First-principles data

Mg$_{2}$Ni$_{3}$O$_{6}$ in C2/m, no. 12
functional: r2SCAN
remark: the magnetic order is undecided
magnetization M: 0.00 μB/atom

KPbF$_{3}$ in Pnma, no. 62
functional: HSE06
calculated smallest direct band-gap energy E$_{g}$,dir: 4.66 eV
ρ: 5.04 g/cm^3
signed distance to the hull of all other phases (positive above): 22 meV atom⁻¹